ZB indium(III) phosphide, substitutional tantalum on the indium site, in the q = +2 charge state; GGA-PBEsol (remark: from a small supercell, whose images affect the defect strongly); interatomic separation r(Ta-P) for the 4 P atoms closest to Ta 2.40 Å; longitudinal force constant ΦL(Ta–P) for the 4 P atoms nearest to Ta 9.9 eV/Å²
zinc-blende BP (space group F-43m), Ta on B's site, charge +2, Ta relaxed off the site; HSE06 hybrid DFT (remark: from a small supercell, whose images affect the defect strongly); tantalum–phosphorus separation (3 closest P atoms neighbouring Ta or its initial position) 2.27 Å; longitudinal force constant between Ta and each of the 3 nearest P atoms neighboring it or its starting site 20.2 eV/Å²; tantalum–boron separation (3 closest B atoms neighbouring Ta or its initial position) 2.55 Å; longitudinal force constant between Ta and each of the 3 nearest B atoms neighboring it or its starting site 2.4 eV/Å²; distance r(Ta–P) to the 4th nearest P (counting atoms neighbouring Ta or its site before relaxation) 2.66 Å; Ta–P bond-stretching force constant (4th closest P atom among the neighbours of Ta and of its original site) 4.1 eV/Å²